Computed values

## MgSrSi (Pnma), +1% uniaxial strain along [100]
PET-MAD-S 1.6 (machine-learned potential) results
volume per atom: 25.6 Å^3/atom